gaseous [ZnEtCl]2
functional: PBE0-D3(BJ)
μ: 0.01 D
E_HOMO: -7.18 eV
theoretical HOMO–LUMO gap: 6.41 eV
E_ZPVE: 347.0 kJ mol⁻¹
standard absolute molar entropy, 298 K: 503 J/(mol K)
harmonic frequency of the strongest IR band: 3031 cm^-1